Simulation summary

With B2GP-PLYP-D3(BJ)//ωB97X-D3(BJ), we obtain for the gas-phase electron-impact dissociative ionization La(SiH₃)Cl₂ + e⁻ → Cl⁺ + La(SiH₃)Cl + 2e⁻ (remark: not checked against measurements) a thermochemical threshold energy at 0 K of 18.11 eV.
Calculations on the gas-phase ion-pair formation e⁻ + tBu-dad → (CH3)3CNCH⁺ + (CH3)3CNCH⁻ + e⁻ (parent molecule: 1,4-di-tert-butyl-1,4-diazabutadiene) with ωB97M-V//ωB97X-D3(BJ) (remark: not checked against measurements) yield a thermochemical threshold energy at 0 K of 9.08 eV.
With ωB97M-V//ωB97X-D3(BJ), we obtain for the gas-phase electron-impact dissociative ionization WClBr₄ + e⁻ → Br⁺ + WClBr₃ + 2e⁻ (remark: not checked against measurements; far from the other functionals) a thermochemical threshold energy at 0 K of 13.55 eV.
Calculations on the reaction CuF(NH₂)(g) + e⁻ → CuF⁻(g) + NH₂(g) with ωB97M-V//ωB97X-D3(BJ) (remark: not checked against measurements; the double hybrid and the other functionals disagree) yield a thermochemical threshold energy at 0 K of 1.38 eV.
Calculations on the gas-phase dissociative ionization e⁻ + PtMe → Pt⁺ + CH3 + 2 e⁻ with r²SCAN-D4//ωB97X-D3(BJ) (remark: not checked against measurements) yield a thermochemical threshold energy at 0 K of 12.15 eV.
Calculations on the gas-phase dissociative ionization e⁻ + SnFBr3 → SnFBr2⁺ + Br + 2 e⁻ with B2GP-PLYP-D3(BJ)//ωB97X-D3(BJ) (remark: not checked against measurements) yield a thermochemical threshold energy at 0 K of 11.64 eV.
With PBE0-D3(BJ)//ωB97X-D3(BJ), we obtain for the gas-phase dissociative ionization e⁻ + Ge(NMe2)2 → Ge(NMe2)⁺ + NMe2 + 2 e⁻ (remark: not checked against measurements) a thermochemical threshold energy at 0 K of 9.27 eV.
With r²SCAN-D4//ωB97X-D3(BJ), we obtain for the gas-phase ion-pair formation e⁻ + BH(OEt) → BH⁻ + OEt⁺ (rearranged) + e⁻ (remark: not checked against measurements) a thermochemical threshold energy at 0 K of 11.28 eV.